Simulation summary

IGZO (InGaZnO4) (space group P2/m), zinc vacancy paired with hydrogen in an interstitial position, with its cations ordered, net spin 1 μB at charge 0 and 0 μB at charge -1; DD-r2SCAN + one-dimensional multiphonon theory with HSE06 coupling (remark: one charge is never the lowest (negative U); from an extrapolated curve; other routes probably dominate; near or past the s-wave limit, so it only shows fast capture; such values missed their lab check badly, and real capture can be far faster); direct multiphonon capture cross-section at 300 K (hole capture at charge -1): 1.4e-13 cm²
monoclinic gallia, oxygen vacancy paired with the oxygen vacancy, on the O site with 3 Ga neighbours at a mean 1.91 Å and the O site with 3 Ga neighbours at a mean 1.87 Å, net spin 0 μB at charge +2 and 1 μB at charge +1; DD-r2SCAN + one-dimensional multiphonon theory with HSE06 coupling (remark: one charge is never the lowest (negative U); from an extrapolated curve; near or past the s-wave limit, so it only shows fast capture; such values missed their lab check badly, and real capture can be far faster); direct multiphonon capture cross-section at 300 K (electron capture at charge +2): 1.4e-12 cm²
quartz (silicon dioxide) (space group P3221), iron in an interstitial position, net spin 3 μB at charge -1 and 2 μB at charge -2, in a metastable form at charge -1; DD-r2SCAN + one-dimensional multiphonon theory with HSE06 coupling (remark: a real capture probably passes through an excited state; the repulsion is overstated; such values missed their lab check badly, and real capture can be far faster); direct multiphonon capture cross-section at 300 K (electron capture at charge -1): 2.5e-19 cm²
monoclinic hafnium dioxide, fluorine substitutional on oxygen paired with hydrogen in an interstitial position, on the O site with 3 Hf neighbours at a mean 2.08 Å, net spin 0 μB at charge +2 and 1 μB at charge +1; r2SCAN + one-dimensional multiphonon theory with HSE06 coupling (remark: one charge is never the lowest (negative U); the pair isn't bound at some charges; from an extrapolated curve; near or past the s-wave limit, so it only shows fast capture; such values missed their lab check badly, and real capture can be far faster); direct multiphonon capture cross-section at 300 K (electron capture at charge +2): 1.8e-13 cm²
wurtzite gallium(III) nitride, ruthenium in an interstitial position, net spin 1 μB at charge +1 and 0 μB at charge 0, in a metastable form at charge +1; HISS + one-dimensional multiphonon theory with HSE06 coupling (remark: one charge is never the lowest (negative U); the spin is unsure; other routes probably dominate; such values missed their lab check badly, and real capture can be far faster); direct multiphonon capture cross-section at 300 K (electron capture at charge +1): 1.4e-16 cm²
β-silicon nitride, iridium in an interstitial position, net spin 1 μB at charge 0 and 0 μB at charge -1; DD-r2SCAN + one-dimensional multiphonon theory with HSE06 coupling (remark: from an extrapolated curve; other routes probably dominate; such values missed their lab check badly, and real capture can be far faster); direct multiphonon capture cross-section at 300 K (hole capture at charge -1): 3e-24 cm²
diamond-cubic germanium, vacancy paired with hydrogen in an interstitial position, net spin 0 μB at charge -1 and 1 μB at charge -2; HSE06 + one-dimensional multiphonon theory (remark: the spin is unsure; from an extrapolated curve; other routes probably dominate; such values missed their lab check badly, and real capture can be far faster); direct multiphonon capture cross-section at 300 K (electron capture at charge -1): 8.1e-19 cm²; direct multiphonon capture cross-section at 150 K (electron capture at charge -1): 2.5e-21 cm²; direct multiphonon capture cross-section at 450 K (electron capture at charge -1): 8.1e-18 cm²; direct multiphonon capture coefficient at 300 K (electron capture at charge -1): 2e-11 cm³/s; activation energy of the capture cross-section near 300 K (electron capture at charge -1): 0.17 eV
α-aluminium oxide (space group R-3c), phosphorus substitutional on aluminum, net spin 0 μB at charge 0 and 1 μB at charge -1; DD-r2SCAN + one-dimensional multiphonon theory with HSE06 coupling (remark: from an extrapolated curve; such values missed their lab check badly, and real capture can be far faster); direct multiphonon capture cross-section at 300 K (electron capture at charge 0): 3.2e-16 cm²
4H-SiC (space group P63mc), interstitial Pt, net spin 1 μB at charge +1 and 0 μB at charge 0; DD-r2SCAN + one-dimensional multiphonon theory with HSE06 coupling (remark: from an extrapolated curve; depends on where the coupling is taken; such values missed their lab check badly, and real capture can be far faster); direct multiphonon capture cross-section at 300 K (hole capture at charge 0): 1.6e-17 cm²
m-zirconium oxide, rhenium substitutional on zirconium, net spin 1 μB at charge -4 and 0 μB at charge -5; HSE06 + one-dimensional multiphonon theory (remark: one charge is never the lowest (negative U); the repulsion is overstated; such values missed their lab check badly, and real capture can be far faster); direct multiphonon capture cross-section at 300 K (electron capture at charge -4): 1.9e-21 cm²; direct multiphonon capture cross-section at 150 K (electron capture at charge -4): 2.4e-23 cm²; direct multiphonon capture cross-section at 450 K (electron capture at charge -4): 1.4e-20 cm²; direct multiphonon capture coefficient at 300 K (electron capture at charge -4): 1.2e-14 cm³/s; activation energy of the capture cross-section near 300 K (electron capture at charge -4): 0.14 eV
diamond cubic silicon, tin on a lattice site paired with hydrogen in an interstitial position, net spin 1 μB at charge 0 and 0 μB at charge -1; HSE06 + one-dimensional multiphonon theory (remark: one charge is never the lowest (negative U); from an extrapolated curve; other routes probably dominate; such values missed their lab check badly, and real capture can be far faster); direct multiphonon capture cross-section at 300 K (electron capture at charge 0): 6.3e-20 cm²; direct multiphonon capture cross-section at 150 K (electron capture at charge 0): 3.9e-22 cm²; direct multiphonon capture cross-section at 450 K (electron capture at charge 0): 1.2e-18 cm²; direct multiphonon capture coefficient at 300 K (electron capture at charge 0): 1.3e-12 cm³/s; activation energy of the capture cross-section near 300 K (electron capture at charge 0): 0.20 eV; direct multiphonon capture cross-section at 300 K (hole capture at charge -1): 3.3e-23 cm²
wurtzite ZnO (space group P63mc), N on O's site, net spin 2 μB at charge +3 and 1 μB at charge +2; r2SCAN + one-dimensional multiphonon theory with HSE06 coupling (remark: one charge is never the lowest (negative U); one charge would lose its carrier to a band; from an extrapolated curve; other routes probably dominate; such values missed their lab check badly, and real capture can be far faster); direct multiphonon capture cross-section at 300 K (electron capture at charge +3): 7.8e-15 cm²